At the LDA level, Si-doped polar orthorhombic ZrO2 (Pca2₁) with Si on 6.25% of cation sites (in-plane cell vectors of the polar phase's (001) plane scaled by -1% biaxial strain, own orientation of lowest energy, one special quasi-random Zr30Si2O64 cell) (remark: not checked against measurements) shows a smallest pseudocubic lattice constant of 4.954 Å, an intermediate pseudocubic lattice parameter of 5.044 Å and a pseudocubic long-axis length of 5.184 Å.
According to optB88-vdW//rev-vdW-DF2, the transfer of one hydrogen atom from CH3CH(CH3)OH* to the surface, leaving CH3CH(CH2)OH*, on Ru(0001) initially covered with 1.9 EtCp groups/nm² (periodic surface cell of 1.59 square nanometres) (remark: the same calculation in rev-vdW-DF2 missed its lab check on clean surfaces' barriers; the clean surface's cell may differ in width) has a transition-state destabilisation relative to the clean surface, both energies referenced to the gas (positive = less stable) of 0.37 eV.
At the RPBE on r²SCAN geometries level, Zr interstitial in a-WN (relaxation started from the biggest holes in the network, averaged over sites) (remark: not checked against measurements; a learned potential made the glass) shows a solution energy with bulk zirconium as the reference state of -1.97 eV.
According to optB88-vdW//rev-vdW-DF2, the elementary step BHCl* + * → BH* + Cl* on Rh(111) (remark: not checked against measurements) has a ΔE of reaction with adsorbates at infinite separation of -0.77 eV.